Calculated properties

intermetallic Pd9AgBi2 [P4/mmm], Au_Pd (site 2 of 4), 1 in 18 by PBEsol => density of states within about 0.4 eV of the Fermi level 0.576 states/eV per atom
Pd5Se2 [P-1], S substituting for Se, 1 in 8 by r2SCAN => density of states within about 0.4 eV of the Fermi level 0.589 states/eV per atom
intermetallic InGa3 [P4mm], Cd_In, 1 in 8 by PBEsol (remark: doubtful) => density of states within about 0.4 eV of the Fermi level 0.387 states/eV per atom
intermetallic TaNiRh [C2] by HISS (remark: doubtful) => density of states within about 0.4 eV of the Fermi level 0.230 states/eV per atom
intermetallic YHfCo4 [F-43m], Co_Hf[0], 24-atom cell by MS-PBEl => density of states within about 0.4 eV of the Fermi level 0.752 states/eV per atom, spin polarisation near the Fermi level -33.59 %, net spin moment of the cell 18.42 μB, largest spin moment on one atom 1.830 μB
intermetallic Au12AgIn3 [Amm2], v_Au[0] (site 2 of 6), 32-atom cell by r2SCAN => density of states within about 0.4 eV of the Fermi level 0.297 states/eV per atom
HfFe5 [F-43m] by r2SCAN => density of states within about 0.4 eV of the Fermi level 0.390 states/eV per atom, spin polarisation near the Fermi level -19.34 %, shear modulus (Hill average) 94.09 GPa, Young's modulus (Hill average) 237.5 GPa, elastic constant C11 275.4 GPa, elastic constant C12 111.8 GPa
La2GaSi5 [Amm2] by optB88-vdW => density of states within about 0.4 eV of the Fermi level 0.421 states/eV per atom
K2FeRuO6 [R3m] by r2SCAN => density of states within about 0.4 eV of the Fermi level 0.203 states/eV per atom, spin polarisation near the Fermi level 8.00 %, largest spin moment on one atom 1.707 μB
IrPd2Te6 (iridium palladium telluride) [P-31m] by HISS => density of states within about 0.4 eV of the Fermi level 0.261 states/eV per atom
Hf5Si4 (hafnium silicide) [P-31m], v_Si[0] (8-fold site), 54-atom cell by HSE06 => density of states within about 0.4 eV of the Fermi level 0.356 states/eV per atom
HfCoNiIn [F-43m] by LDA => density of states within about 0.4 eV of the Fermi level 0.778 states/eV per atom, spin polarisation near the Fermi level -6.24 %, largest spin moment on one atom 0.363 μB
Zr2TaWC4 (zirconium tantalum tungsten carbide) [P2/m] by HISS => density of states within about 0.4 eV of the Fermi level 0.239 states/eV per atom
1T-tantalum disulphide, O_S, 25% O by SCAN+rVV10 => density of states within about 0.4 eV of the Fermi level 0.549 states/eV per atom
Ti2Ni9Sb (titanium nickel antimonide) [P4/mmm], B_i[0], 48-atom cell by LDA => density of states within about 0.4 eV of the Fermi level 0.503 states/eV per atom
intermetallic WAu5Pd2 [Fmmm] by r2SCAN => density of states within about 0.4 eV of the Fermi level 0.622 states/eV per atom